Calculations on TaVAl6 in P4/mmm with PET-OMAD-S (machine-learned potential) yield a formation enthalpy of -0.29 eV atom⁻¹.
Calculations on the (010) surface of Ag3O4 in P21/c (9.2 Å film) with r²SCAN yield a density of states within about 0.2 eV of the Fermi energy of 0.577 states/eV per atom.
With GGA-PBEsol, we obtain for the point defect Pb(In) in InGaB2P4 in Amm2 (1 out of 4) a substitutional energy of 1.73 eV.
With r²SCAN, we obtain for a (10-10) slab of La2Pd4InAl in P-3m1 (film thickness 7.8 Å) a mean nearest-neighbour distance of 2.714 Å, a slab thickness d between the centres of the outermost atoms of 6.192 Å and a minimum distance between any two atoms of 2.597 Å.